First-principles data

When Zn2Te (space group #225) is calculated with r²SCAN+rVV10, for the best-conducting or the mean polarisation, the energy ħω_pl of the lowest plasma resonance (highest-conductivity or mean polarisation) is 13.48 eV. When AgTcO3 (space group #221) is calculated with r²SCAN, for the best-conducting or the mean polarisation, the energy ħω_pl of the lowest plasma resonance (highest-conductivity or mean polarisation) is 3.64 eV. We ran r²SCAN, for the best-conducting or the mean polarisation on LiCaAl4 (space group #216) (remark: above a zero of ε1 at 2.50 eV that is too damped to count) and found that its energy ħω_pl of the lowest plasma resonance (highest-conductivity or mean polarisation) is 13.45 eV. We ran PBEsol, for the best-conducting or the mean polarisation on ZrSb2 (space group P4/nmm) (wavelength: 633, thickness: 10) and found that its energy ħω_pl of the lowest plasma resonance (highest-conductivity or mean polarisation) is 16.25 eV. We ran r²SCAN, for the best-conducting or the mean polarisation on antifluorite Be2B (space group Fm-3m) and found that its energy ħω_pl of the lowest plasma resonance (highest-conductivity or mean polarisation) is 3.89 eV. We ran r²SCAN, for the best-conducting or the mean polarisation on LiInGa (space group #63) and found that its energy ħω_pl of the lowest plasma resonance (highest-conductivity or mean polarisation) is 12.26 eV. When BaZn2 (space group #191) is calculated with r²SCAN, for the best-conducting or the mean polarisation (remark: above a zero of ε1 at 4.95 eV that is too damped to count), the energy ħω_pl of the lowest plasma resonance (highest-conductivity or mean polarisation) is 9.48 eV. We ran PBEsol, for the best-conducting or the mean polarisation on Ta2SiTe2 (space group R3m) (wavelength: 633, thickness: 10) (remark: above a zero of ε1 at 0.56 eV that is too damped to count) and found that its energy ħω_pl of the lowest plasma resonance (highest-conductivity or mean polarisation) is 18.95 eV. We ran r²SCAN, for the best-conducting or the mean polarisation on BeZr3N4 (space group #160) (wavelength: 633, thickness: 10) and found that its energy ħω_pl of the lowest plasma resonance (highest-conductivity or mean polarisation) is 2.40 eV. When TiPd5 (space group #65) is calculated with r²SCAN, for the best-conducting or the mean polarisation (remark: above a zero of ε1 at 0.88 eV that is too damped to count), the energy ħω_pl of the lowest plasma resonance (highest-conductivity or mean polarisation) is 8.55 eV. We ran r²SCAN, for the best-conducting or the mean polarisation on Zr4PdZn (space group Cmmm) and found that its energy ħω_pl of the lowest plasma resonance (highest-conductivity or mean polarisation) is 14.62 eV. We ran r²SCAN+rVV10, for the best-conducting or the mean polarisation on Na3Cu4Se4 (space group #10) and found that its energy ħω_pl of the lowest plasma resonance (highest-conductivity or mean polarisation) is 1.60 eV.